Calculated properties

We ran PET-OMat-S (machine-learned potential) on CrFe5In2 (space group I4/mmm) (remark: without LO-TO splitting) and found that its highest-frequency Γ mode without LO–TO splitting is 252 cm⁻¹.
When Cu5Zn4Tl (space group P4/mmm) is calculated with PBEsol (remark: without LO-TO splitting), the highest-frequency Γ mode without LO–TO splitting is 204 cm⁻¹.
When Li2RhGa (space group F-43m) is calculated with r2SCAN (remark: without LO-TO splitting), the highest-frequency Γ mode without LO–TO splitting is 436 cm⁻¹.
When SrP2PtO6 (space group R-3m) is calculated with PBEsol (remark: without LO-TO splitting), the highest-frequency Γ mode without LO–TO splitting is 853 cm⁻¹.
When Ti2N2S (space group Cmc2_1) (uniaxially strained by +2% along [001], zero transverse strain) is calculated with PBEsol (remark: without LO-TO splitting), the highest-frequency Γ mode without LO–TO splitting is 773 cm⁻¹.
When ZnTaNi2 (space group P4/mmm) is calculated with HSE06 (remark: without LO-TO splitting), the highest-frequency Γ mode without LO–TO splitting is 242 cm⁻¹.
When CdAlNO (space group Pmc2_1) is calculated with MACE-MPA-0 (machine-learned potential) (remark: without LO-TO splitting), the highest-frequency Γ mode without LO–TO splitting is 652 cm⁻¹.
When ordered Hg0.25Mg0.75S (space group R3m) is calculated with GAM (remark: without LO-TO splitting), the highest-frequency Γ mode without LO–TO splitting is 376 cm⁻¹.